DFT results

| compound | symmetry | case | functional | remark | log10 of the vacancy-to-host-atom ratio at which half of the bromine is trapped at 100 °C | log10 of the vacancy-to-host-atom ratio at which half of the bromine is trapped at 400 °C | log10 of the vacancy-to-host-atom ratio at which half of the bromine is trapped at 800 °C |
|---|---|---|---|---|---|---|---|
| cubic Ni3Al | No. 221 | bromine trapped by the nickel vacancy | r2SCAN+rVV10 on rescaled r2SCAN geometries | not checked against measurements; run without spin, though r2SCAN would give the crystal moments; the small cell strains the interstitial, raising its energy | -65.6 | -36.8 | -23.4 |